1. bare rutile SnO2(110), surface Sn atom (bonded to 5 O, and to O of the adsorbate; 1.4 Å below the adsorbate-free surface's top heavy atom) beside the adsorbed product of the step MoO2Cl2 → MoO2Cl* + Cl*, coverage 0.78 per nm²: r2SCAN+rVV10 (remark: the product may have lower forms) distance from Sn to its nearest bonded O neighbour 2.03 Å, maximum Sn–O bond length 2.12 Å, tin–oxygen bond distance to the adsorbate 2.15 Å
2. α-cristobalite SiO2(101) with 4.9 single silanols per nm², Sn atom (in C6H20HfN3O3Sn; bonded to 3 O and N, and to 2 O of the surface) of the adsorbed product of the step Sn-O-H* + Hf(NMe2)4 → Sn-O-Hf(NMe2)3* + HNMe2 (earlier: SnCl4 binds at O-H and loses Cl as HCl, then H2O replaces the grafted group's Cl with OH, releasing HCl (three times)), coverage 0.61 per nm²: r2SCAN+rVV10 (remark: the product may have lower forms) distance from Sn to its nearest bonded O neighbour 2.00 Å, maximum Sn–O bond length 2.09 Å, Sn-N bond distance 2.22 Å, min. Sn-O bond length (to surface) 1.97 Å, Sn-O bond length to surface (max) 2.28 Å, height h above the top non-H atom of the adsorbate-free slab 1.1 Å